First-principles data

Ca2Ga6Sr (P6/mmm, hexagonal) / r2SCAN / bulk modulus K: 49 GPa
BeNiSi2Th (I-4m2, tetragonal) / r2SCAN / bulk modulus K: 145 GPa
ordered Sr0.5Ca0.5Os2As2 (Cmmm, orthorhombic) / r2SCAN / bulk modulus K: 72 GPa
BYF (C2/m, monoclinic) / r2SCAN+rVV10 / bulk modulus K: 94 GPa
TaV2N3 (P-6m2) / r2SCAN / bulk modulus K: 348 GPa
TlI (Cmcm) / r2SCAN+rVV10 / bulk modulus K: 19 GPa; vs experiment: bulk modulus = 17.1 GPa
PtSnTe (Pca2_1, orthorhombic) / r2SCAN+rVV10 / bulk modulus K: 112 GPa
AlNiSiY (Cmc2_1, orthorhombic) / r2SCAN / bulk modulus K: 104 GPa
γ-silver(I) tungstate / r2SCAN+rVV10 / bulk modulus K: 91 GPa
L21 Cu2GdIn / r2SCAN / bulk modulus K: 92 GPa
LuBi2O4Cl (P4/mmm) / PBE / bulk modulus K: 68 GPa
B20 PtAl (P213) / r2SCAN / bulk modulus K: 204 GPa
AsClCu (P-3m1, trigonal) / r2SCAN+rVV10 / bulk modulus K: 38 GPa
BaKNb2O6 (Fm-3m, cubic) / r2SCAN / bulk modulus K: 192 GPa
CaCdPt2 (I4/mmm, tetragonal) / r2SCAN / bulk modulus K: 114 GPa
BeZrF6 (Fm-3m) / PBE / bulk modulus K: 99 GPa
GaTiTe (I4/mmm) / r2SCAN / bulk modulus K: 87 GPa
Be3Eu4F2Ge3 (R3m, rhombohedral) / r2SCAN / bulk modulus K: 66 GPa
AuGdInPd (P4/nmm, tetragonal) / r2SCAN / bulk modulus K: 102 GPa
BaSnTe4Tl4 (R-3m, rhombohedral) / r2SCAN+rVV10 / bulk modulus K: 25 GPa
H2Ni3Zn3Zr3 (P-62m, hexagonal) / r2SCAN / bulk modulus K: 147 GPa
Au3Tm (I4/mmm, tetragonal) / PBE / bulk modulus K: 110 GPa
potassium trifluorozincate fluoroperovskite / PBE / bulk modulus K: 70 GPa; vs experiment: bulk modulus = 79.97 GPa (perovskite, 295 K, adiabatic, ultrasonic pulse)
B2IrW2 (Cmmm, orthorhombic) / r2SCAN / bulk modulus K: 348 GPa